{"compound": "gaseous CCl2I", "system": "name: dichloroiodomethyl radical", "method": "ωB97M-V//ωB97X-D3(BJ)", "cation relaxation energy (E_relaxed − E_neutral geometry) [eV]": -0.33, "ΔE_relax (anion, neutral geometry → anion geometry) [eV]": -1.10}